## ordered In<sub>0.75</sub>Al<sub>0.25</sub>P (No. 160), (0001)-plane biaxial strain: -2%
PET-OMAD-S (machine-learned potential) results
volume: 23.4 Å³/atom

## Mg4ZnO5 (Immm)
LDA results
effective mass of electrons: 0.35 m₀

## Hf1 O6 Sr1 Ti2 (No. 155), P = 3 GPa
PBE results
magnetic moment: 0.15 μ_B/atom

## Ge1 O8 Si2 Zr1 (No. 10)
PBEsol results
ΔH<sub>f</sub>: -2.57 eV atom⁻¹

## Ba1 Cu2 Ge1 O4 (No. 164)
PBE results
remark: doubtful
⟨d⟩ from the Ba site to its 6 NNs: 2.605 Å

## Ge2 Se2 Sn1 Te1 (No. 44)
PBEsol results
ΔH<sub>f</sub>: -0.24 eV atom⁻¹

## Au1 In1 O1 (No. 67), P = 6 GPa
PBE results
average DOS within approximately ±0.2 eV of the Fermi level: 0.103 states/eV per atom

## Ba2 O9 Sr1 Ti3 (No. 123)
PET-OMat-S (machine-learned potential) results
volume: 12.8 Å³/atom

## ordered Ge<sub>0.25</sub>Si<sub>0.75</sub>O<sub>2</sub> (No. 12)
PBEsol results
harmonic mean of the directional hole effective masses: 1.276 m₀

## ZrPt3Se8 (C2/m)
PBE+D3(BJ) results
volume: 21.3 Å³/atom

## Cu1 Fe1 O6 Zr2 (No. 146)
PBE results
lowest Γ-point phonon frequency excluding acoustic modes (imaginary reported as negative): 75.72 cm^-1

## Te8 W1 Zr1 (No. 89), (110)-plane biaxial strain: +1%
PBE results
average DOS within approximately ±0.2 eV of the Fermi level: 0.286 states/eV per atom